Calculations on a free pair of neutral sulfur and chromium atoms (most stable electronic state found, E = 0 for the dissociated atoms) with scalar-relativistic ωB97M-V (remark: not checked against measurements) yield a two-body interaction energy at 0.2 Å separation of 7416.9 eV, a two-body interaction energy at 0.25 Å separation of 4752.5 eV, a two-body interaction energy at 0.3 Å separation of 3122.1 eV, a two-body interaction energy at 0.35 Å separation of 2121.5 eV, a two-body interaction energy at 0.4 Å separation of 1497.4 eV and a two-body interaction energy at 0.45 Å separation of 1084.6 eV.